First-principles data

| formula | symmetry | method | result |
|---|---|---|---|
| Th3SnN3 | C2/m | DFT-r2SCAN | EFG asymmetry parameter η at the Sn site 0.23 |
| PtRhZn6 | Pmm2, orthorhombic | DFT-r2SCAN | EFG asymmetry parameter η at the Rh site 0.24; Pt-site Vzz 5.90 ×10²¹ V/m²; EFG asymmetry parameter η at the Pt site 0.74 |